Calculated properties

Task: estimate the GW (G0W0 from PBE) result for orthorhombic InYSc$_2$N$_4$ in Pmm2.
Answer: computed band gap 1.47 eV